First-principles data

Mg1 Ru2 Ta1 (#225), compare: structure by PBEsol against the same structure relaxed again => PBEsol energy relative to the lower-energy structure in its trial report 10 meV atom⁻¹